uncovered (110) face of molybdenum, B atom (bonded to 3 H, and to 3 Mo of the surface) of intact adsorbed BH3, coverage 0.89 per nm² by RPBE ΔSCF on r²SCAN+rVV10 geometries (remark: its lab check passed, but had no case like this) → B 1s binding energy (referenced to the Fermi level, calibrated to one measured line) 188.73 eV
bare β-Si3N4(10-10), B atom (bonded to 3 Cl, and to N of the surface) of intact adsorbed BCl3, coverage 0.76 per nm² by PBEsol ΔSCF on r²SCAN+rVV10 geometries (remark: its lab check passed, but had no case like this; at best metastable, as a reacted form is lower; a bond of the surface opens; less sure, as electrons probably drifted into a level that the hole pulls down) → binding energy E_b of the boron 1s level with respect to the vacuum level of the surface without adsorbates (calibrated to one measured line) 200.15 eV